1. Cd2Hg3STe4 (R3m): PBEsol energy of formation -0.26 eV/atom
2. Sc6AlGaSi4 (C2/m), +1.6% biaxial strain in the (001) plane, other dimensions held: PET-OMAD-S (machine-learned potential) energy relative to the unstrained cell 6.651 meV/atom, mean in-plane stress, positive in tension 3.519 GPa
3. tetragonal Au₄CaZn₃ (P4/mmm): r2SCAN+D3(BJ)+SOC density of states within about 0.2 eV of the Fermi level 0.303 states/eV per atom
4. Al2BP3 (Imm2), +0.75% biaxial strain in the (001) plane: PBEsol longest distance from Al to its first shell of neighbours 2.373 Å, strain normal to the (001) plane -0.609 %
5. Ag4Al3 (Immm), +2% biaxial strain in the (001) plane, other dimensions held: PBEsol (remark: without LO-TO splitting) top optical phonon 274 cm-1
6. monoclinic AgAuCl₄ (C2/c), +1% equibiaxial strain in (001): rVV10 lowest optical phonon at the zone centre (negative if imaginary) 27.81 cm⁻¹
7. NaAgLiSb (P63mc), +0.5% biaxial strain in the (0001) plane: HSE06 calculated band gap 0.37 eV
8. triclinic BaGa₃Sr₂ (P-1): r2SCAN+SOC energy of formation -0.48 eV/atom
9. triclinic P₃PbSbSn₂Zn (P1): PET-OMAD-S (machine-learned potential) (remark: without LO-TO splitting) top optical phonon 324 cm-1
10. rhombohedral Sc₂SiTe (R-3m), +2% equibiaxial strain in (10-10): WC density of states within about 0.2 eV of the Fermi level 0.218 states/eV per atom, mean Fermi velocity 5.241 10⁵ m/s
11. tetragonal AgCu₂SbTe₄ (I-42m), at p = 4 GPa: r2SCAN change in volume -6.572 %
12. rhombohedral Cl₆CsInK₂ (R3): LDA elastic constant C33 20.12 GPa, elastic constant C44 6.25 GPa, Poisson's ratio (Hill average) 0.378, longitudinal speed of sound in a polycrystal 3.013 km/s, transverse speed of sound in a polycrystal 1.335 km/s, elastic Debye temperature 142.9 K
13. tetragonal Al₂CuNaSe₄ (I-4): r2SCAN lowest optical phonon at the zone centre (negative if imaginary) 55.60 cm⁻¹
14. B2NP (Pmn21): r2SCAN energy of formation -0.39 eV/atom
15. hexagonal ordered Hf₀.₅Zr₀.₅B₂ (P6/mmm): r2SCAN volume 10.1 Å³/atom
16. orthorhombic FeNi₄ (Immm), +1.5% equibiaxial strain in (100): EAM (force field) (remark: without LO-TO splitting) top optical phonon 365 cm-1